DFT results

crystal  system  method  remark  result
CHF3 on bare alpha-Al2O3(0001)  molecular adsorption, coverage 0.73 nm⁻²  r2SCAN+rVV10  -  shortest adsorbate–surface F–Al distance 1.94 angstrom; largest Δr(C–F) upon adsorption 0.118 angstrom; largest Δr(C–H) upon adsorption 0.002 angstrom
CH3F/NiAl(110) with mixed Al/Ni termination  -  rev-vdW-DF2  -  shortest F-Al distance (adsorbate F, surface Al) 2.33 angstrom; longest C-H bond length in the adsorbate 1.10 angstrom; d(C–F) in the adsorbate 1.43 angstrom
F adatom on clean Al(111)  surface coverage 0.91 /nm²  r2SCAN+rVV10  -  shortest adsorbate–surface F–Al distance 1.69 angstrom
XeF2/RuAl(110), clean surface  coverage 1.00 per nm², reacted: split into Xe (on Ru), F (on Al) and F (on Al and Ru), 2 Xe-F bonds opened  vdW-DF2  -  shortest adsorbate–surface F–Al distance 1.76 angstrom
WF6 adsorbed on bare AlN(10-10)  coverage 1.08 per nm², intact  r2SCAN+rVV10  partly dissociated, with a bond stretched by over 18%; at best metastable, as a reacted form is lower in r2SCAN+rVV10  shortest adsorbate–surface F–Al distance 1.76 angstrom; shortest adsorbate–surface W–N distance 1.86 angstrom; largest Δr(W–F) upon adsorption 0.363 angstrom